CdSe (cadmium(II) selenide) (space group P6_222)
functional: HISS
calculated band gap: 1.2 eV
measured: CdSe (P63mc): band gap = 1.7 eV (300 K)

Ti3Zn2Ga (space group P4/mmm)
functional: LDA
calculated band gap: 0.0 eV

ordered Sc0.25Ga0.5Al0.25N (space group I-4)
functional: M06-HF
calculated band gap: 9.8 eV

ZnSe (zinc(II) selenide) (space group Cm)
functional: HSE06
calculated band gap: 2.4 eV
measured: ZnSe (sphalerite, F-43m): band gap = 2.58 eV (at Γ)

ScMg6Y (space group P4/mmm)
functional: r2SCAN+SOC
calculated band gap: 0.0 eV

TiNiGa (space group P-62m)
functional: TASK
calculated band gap: 0.0 eV

K6F4BrCl (space group C2/m)
functional: DSH
calculated band gap: 9.0 eV

CaAg2Te2 (space group P-3m1), in the SrAg2Te2 lattice
functional: HSE06
calculated band gap: 1.6 eV